Simulation summary

RbAlBr4 in No. 62; r2SCAN+rVV10 shifted to the HSE06 gap; na(589 nm): 1.74; nb(589 nm): 1.73; refractive index along the c axis at 589 nm: 1.73
Sr2CaZn in No. 123; DFT (r2SCAN); heat of formation: -0.09 eV per atom
filled skutterudite LaCo4P12; DFT (r2SCAN); lanthanum 5d density of states at the Fermi energy per eV per lanthanum atom: 0.55; lanthanum 4f density of states at the Fermi energy per eV per lanthanum atom: 0.18; cobalt 3d density of states at the Fermi energy per eV per cobalt atom: 0.89; phosphorus 3p density of states at the Fermi energy per eV per phosphorus atom: 0.23
Ba3Ti2S7 in Cmmm; r2SCAN+rVV10; electric field gradient Vzz at Ti: 2.09 ×10²¹ V/m²; Ti-site field-gradient asymmetry parameter: 0.30; magnitude of e²qQ/h at the Ti site: 12.5 MHz; highest ν_NQR(Ti): 2.66 MHz
ramsdellite titanium dioxide in No. 62; DFT (r2SCAN); bulk/shear modulus ratio: 1.49; longitudinal sound velocity: 6.58 km s⁻¹; sound velocity vT (shear mode): 3.92 km s⁻¹; average speed of sound: 4.34 km s⁻¹; Debye temperature (ΘD): 575 K; minimal lattice thermal conductivity (k_min): 1.6 W/m·K [experiment: TiO2 (rutile, P42/mnm): longitudinal speed of sound 9.21 km/s (isotropic polycrystalline average), transverse speed of sound 5.14 km/s (polycrystal, Hill average from single-crystal data), Debye temperature 758 K (single crystal, calorimetric, low-temperature limit, helium range)]
Cs2TlRhF6 in Fm-3m; DFT (r2SCAN); avg. Bader vol. (Cs): 34.7 Å³; avg. Bader vol. (Tl): 25.7 Å³; avg. Bader vol. (Rh): 11.9 Å³; avg. Bader vol. (F): 14.9 Å³
brownmillerite Ca2Cr2O5; hybrid DFT (HSE06); calculated band-gap energy: 2.46 eV
SrCuAg in No. 119; DFT (r2SCAN); ε2 at 3 eV excluding the intraband (Drude) term: 5.1; ε2 at 5 eV excluding the intraband (Drude) term: 2.5
YRu2Ga2C in No. 123; DFT (r2SCAN); volume-normalised absorption cross-section of a small spherical particle in water over 400–700 nm: 18 μm²/μm³; volume-normalised absorption cross-section of a small spherical particle in water over 700–1350 nm: 6.3 μm²/μm³
Tl4SbBr7 in No. 12; r2SCAN+rVV10; electron occupation of the 6s subshell per thallium atom: 2.0; occupied Tl 6s band centre relative to the VBM: -4.10 eV; electron occupation of the 6p subshell per thallium atom: 0.8; electron occupation of the 5s subshell per antimony atom: 1.9; occupied Sb 5s band centre relative to the VBM: -7.98 eV; electron occupation of the 5p subshell per antimony atom: 2.2
potassium hexafluorohafnate in No. 225; DFT (r2SCAN); heat of formation: -3.62 eV per atom
Rb2PtCl4F2 in I4/mmm; r2SCAN+rVV10 shifted to the HSE06 gap; direct optical absorption onset E_onset at 1 μm⁻¹: 4.03 eV; calculated E_onset − Eg: 0.80 eV; direct optical absorption onset E_onset at 10 μm⁻¹: 4.40 eV; direct absorption coefficient at 589 nm: 0.00 per μm; maximum theoretical PV efficiency for a 0.5-micrometer-thick absorber (direct absorption only): 0.5 %